Computed values

DFT (PBEsol) run on tetragonal ordered Si₀.₇₅Ge₀.₂₅ [P4̄m2] finished: theoretical VBM–CBM gap = 0.24 eV
DFT (PBE) run on ZrSiC2 [P63mc] finished: theoretical VBM–CBM gap = 0.83 eV
rev-vdW-DF2 run on Al2 Ga1 Ti3, thin film exposing the (001) face, approximately 14 Å in thickness, {101}-oriented in the parent tetragonal frame, tin in place of the outermost aluminum finished: theoretical VBM–CBM gap = 0.00 eV
r2SCAN meta-GGA run on tetragonal Al2 Ga1 In1 N4(100) [I4̄], d_slab = 11.3 Å finished: theoretical VBM–CBM gap = 0.63 eV
HSE06@PBE run on monoclinic C4 Pd1 Pt1 Rb4(010) [C2/m], d_slab = 5.3 Å finished: theoretical VBM–CBM gap = 1.46 eV
PBEsol+D3 run on 1T-SnSe₂ [P3̄m1], nanosheet, 2-layer slab finished: theoretical VBM–CBM gap = 0.63 eV; vs lab value: bulk SnSe2 (CdI2 type (C6), P-3m1): band gap = 1.0 eV (indirect)
HSE06 hybrid DFT run on rhombohedral Al1 In1 O3 [R3c] finished: theoretical VBM–CBM gap = 3.87 eV
DFT (PBE) run on orthorhombic C1 N2 Nb2 W1(010) [Amm2], d_slab = 8.8 Å finished: theoretical VBM–CBM gap = 0.00 eV
DFT (PBE) run on elpasolite Cs₂KScCl₆(110) [Fm3̄m], d_slab = 7.8 Å finished: theoretical VBM–CBM gap = 4.07 eV
DFT-LDA run on akimotoite (MgSiO₃) [R3̄], (112̄0) slab, d_slab = 9.4 Å finished: theoretical VBM–CBM gap = 3.74 eV; vs lab value: bulk MgSiO3 (enstatite, Pbca): band gap = 8.8 eV (300 K, normal-incidence specular reflectance)
RPBE run on Li4WO4 [I4/m] finished: theoretical VBM–CBM gap = 0.00 eV
HSE06 hybrid DFT run on PbSnSSe [R3m], (11-20) surface, 6.3 Å film finished: theoretical VBM–CBM gap = 0.62 eV
HSE06 hybrid DFT run on Sr4Mg2P3Cl3 [C2/m] finished: theoretical VBM–CBM gap = 0.61 eV
SCAN run on InGaAlAs3 [Imm2] finished: theoretical VBM–CBM gap = 0.82 eV
r2SCAN+D3(BJ)-ATM run on monoclinic Cu3 In2 O6 Sc1 [C2/m] finished: theoretical VBM–CBM gap = 1.41 eV
PBE+D3(BJ) run on monoclinic Ga₂O₃(100), d_slab = 5.9 Å finished: theoretical VBM–CBM gap = 2.38 eV; vs lab value: bulk Ga2O3 (β, C2/m): optical gap = 4.7 eV (single crystal, (100) face, UV transmission)